Computed values

MnP4 in No. 9, germanium on the phosphorus site (Ge_P), site 4a at 0.03 0.42 0.76 by r²SCAN with HSE06 band edges (remark: further charges may be stable) → unpaired electrons (charge 0) 1, unpaired electrons (charge -1) 0.00
PdAgAu2 in No. 123, (001) facet, terminated by 2 Au over PdAg by r2SCAN → work function 5.06 eV
BaCuInF7 in No. 15, neutral indium-site vacancy (V_In), In-rich by r2SCAN → unrelaxed formation energy 12.75 eV
CaCuAuSi2 in No. 119, (112) facet, terminated by Si over CaCuAu by r2SCAN → surface energy 1.05 J/m2
γ-Mg2SiO4, aluminum on the silicon site (Al_Si) by HSE06 (remark: further charges may be stable) → transition level above valence band (0/-1) 1.07 eV, transition level below conduction band (0/-1) 5.92 eV
Te in No. 148, substitutional fluorine dopant (F_Te), in the growth that favours it most by r²SCAN+rVV10 with HSE06 band edges → formation energy with Fermi level in mid gap 0.78 eV
BeZnSi2P4 in No. 82, arsenic on the silicon site (As_Si), site 2d at 0 0.5 0.75 by r²SCAN with HSE06 band edges → emission width at 300 K (hole capture at charge 0) 0.25 eV
Zr3Se in No. 86, (001) facet, terminated by Se (out of ZrSe) over Zr (out of ZrSe) and Zr by r2SCAN → outer atoms move out from slab middle (Se) 0.00 Å
Heusler Zr2TiAl, (111) facet, terminated by Ti over Zr and, on the other side, terminated by Zr over Al by r2SCAN → mean surface energy 1.96 J/m², mean tensile surface stress averaged over directions 1.5 N/m
anorpiment (As2S3) in No. 2, fluorine on the sulfur site (F_S), site 2i at 0.31 0.78 0.62 by HSE06 → transition level above valence band (+1/0) 0.96 eV, transition level below conduction band (+1/0) 1.68 eV, transition level above valence band (0/-1) 1.40 eV, transition level below conduction band (0/-1) 1.23 eV
Bi6IrO12 in No. 148, (11-20) facet, terminated by Bi over O and BiO by r2SCAN → moment within spheres of topmost atoms (Ir) 1.01 μB
β-Si3N4, magnesium on the silicon site adjacent to oxygen on the nitrogen site (Mg_Si–O_N) by r2SCAN → binding energy (positive if they attract) (Mg_Si(-1) + O_N(+1) → Mg_Si–O_N(0)) 1.93 eV, binding energy (positive if they attract) (Mg_Si(-2) + O_N(+1) → Mg_Si–O_N(-1)) 2.58 eV
MnFe5Al6 in No. 65, (001) facet, terminated by MnFe2 over 3 Al by r2SCAN → work function 4.37 eV
Yb3Pd2Ga9 in No. 71, (100) facet, terminated by Yb3Pd2Ga9 over Yb3Pd2Ga9 by r2SCAN → surface energy 1.17 J/m2
BaAgSb in No. 194, native antimony interstitial (Sb_i), in the growth that favours it most by r²SCAN+rVV10 with HSE06 band edges (remark: further charges may be stable) → formation energy with Fermi level in mid gap 1.40 eV
BaCaO2 in Pnma, O vacancy, site 4c at 0.16 0.25 0.75 by r²SCAN with HSE06 band edges (remark: further charges may be stable) → transition level above valence band (+2/+1) 2.34 eV, transition level below conduction band (+2/+1) 1.93 eV, transition level above valence band (+1/0) 3.66 eV, transition level below conduction band (+1/0) 0.61 eV
KSc2F7 in No. 65, magnesium on the scandium site (Mg_Sc) by HSE06 (remark: further charges may be stable) → transition level above valence band (0/-1) 1.71 eV, transition level below conduction band (0/-1) 6.63 eV
chalcopyrite CuAlSe2 in No. 122, (102) facet, terminated by CuAlSe2 over CuAlSe2 by r2SCAN → outer atoms move out from slab middle (Cu) -0.57 Å
hexagonal Mg3BN3, sulfur on the nitrogen site (S_N), site 2c at 1/3 2/3 0.25, in the growth that favours it most by r²SCAN with HSE06 band edges (remark: further charges may be stable) → formation energy with Fermi level at valence band top (charge +1) -0.77 eV, formation energy with Fermi level at valence band top (charge -1) 4.92 eV
ZnAlSbTe in No. 160, europium on the zinc site (Eu_Zn), in the growth that favours it most by r²SCAN+rVV10 with HSE06 band edges → formation energy with Fermi level in mid gap 1.99 eV
baddeleyite-type TiO2 in No. 14, native oxygen interstitial (O_i) by DD-RSH-CAM → transition level above valence band (+2/+1) 1.23 eV, transition level below conduction band (+2/+1) 3.23 eV, transition level above valence band (+1/0) 1.66 eV, transition level below conduction band (+1/0) 2.81 eV, transition level above valence band (0/-2) 2.72 eV, transition level below conduction band (0/-2) 1.75 eV
TiGeTe4 in No. 36 by HSE06 → computed layer band gap 1.03 eV
InCr3VTe8 in No. 160, (01-12) facet, terminated by 2 Te over CrTe2 by r²SCAN+rVV10 → work function 5.26 eV
ZnSeO3 in No. 62, indium on the zinc site (In_Zn), in the growth that favours it most by r²SCAN with HSE06 band edges (remark: further charges may be stable) → formation energy with Fermi level at valence band top (charge +1) -1.51 eV